crystal  symmetry  functional  remark  energy of mixing from NaCl and LiCl in the Fm-3m structure [meV/atom]
Na₃LiCl₄  Pm3̄m, #221  PBE  doubtful: the cell and its end members may not have kept one structure  25.86
NaLiCl₂  P4/mmm, #123  SCAN  doubtful: the cell and its end members may not have kept one structure  32.78